Q: What does PBEsol give for a Pb atom occupying an Ag lattice site (PbAg) in RbAgZnSe₂ [C2/m] (site fraction 1/6)?
A: The net spin moment of the cell is 1 μB and the largest spin moment on one atom is 0.272 μB.

Task: estimate the revTPSS result for the neutral H self-interstitial (Hᵢ) in laurionite-type BaHOCl (32-atom host supercell).
Answer: net spin moment of the cell 1 μB and largest spin moment on one atom 0.068 μB

Task: estimate the r2SCAN+rVV10 result for a Zn atom occupying a Mn lattice site (Zn_Mn) in Mn₂VPO₇ [Cm] (site fraction 1/8).
Answer: net spin moment of the cell 35 μB and largest spin moment on one atom 4.193 μB

Q: What does r2SCAN50 give for a neutral Ru-on-I antisite defect (RuI) (site 2 of 5) in Y₆RuI₁₀ [P1̄] (34-atom host supercell)?
A: The net spin moment of the cell is 3 μB and the largest spin moment on one atom is 0.768 μB.

Task: estimate the PBEsol result for an O atom occupying a F lattice site (OF) in rutile nickel difluoride [P4₂/mnm] (site fraction 1/16).
Answer: net spin moment of the cell 1 μB and largest spin moment on one atom 1.663 μB

Task: estimate the r2SCAN+rVV10 result for Mg₇CoGe₆O₂₁ [P1̄] (two solute atoms near each other) (remark: doubtful: the run may have ended in a false, metastable or unconverged electronic or spin state).
Answer: net spin moment of the cell 0.000 μB and largest spin moment on one atom 0.045 μB

Task: estimate the r²SCAN result for a neutral Mg-on-Hf antisite in Mg2HfO4 [I41/amd] (28-atom cell).
Answer: net spin moment of the cell 1.999 μB and largest spin moment on one atom 0.365 μB

Q: What does r2SCAN+D3(BJ)-ATM give for Na substituting for Ba in Ruddlesden-Popper Ba2SnO4 [I4/mmm] (1 in 10)?
A: The net spin moment of the cell is 1 μB and the largest spin moment on one atom is 0.121 μB.

Task: estimate the r2SCAN+D3(BJ) result for a Pt atom occupying a Cu lattice site (PtCu) in Mg₂CuGaS₄ [I4̄2m] (site fraction 1/5).
Answer: net spin moment of the cell 1 μB and largest spin moment on one atom 0.490 μB

Task: estimate the HSE06 result for a C atom occupying an O lattice site (CO) in LaNiO₂ [P4/mmm] (site fraction 1/16).
Answer: net spin moment of the cell 2.074 μB and largest spin moment on one atom 0.995 μB

Task: estimate the r2SCAN+D3(BJ) result for an Ag atom occupying a Zn lattice site (AgZn) in beta-zinc(II) oxalate (site fraction 1/4).
Answer: net spin moment of the cell 1 μB and largest spin moment on one atom 0.493 μB

Task: estimate the PBEsol result for Y substituting for Hf in tetragonal SrHfO3 [I4/mcm] (1 in 6).
Answer: net spin moment of the cell 1 μB